Calculated properties

According to HSE06 ΔSCF on r²SCAN geometries, the B–Na complex (BMg–NaMg) in magnesia (MgO) (charge 0, atom: Na with 6 O at 2.15 to 2.24 Å and 1 B at 2.44 Å, part of the defect) (remark: such values missed their lab check, which had only other elements) has a Na 1s binding energy minus that of sodium substituting for magnesium in charge state -1 of 0.87 eV.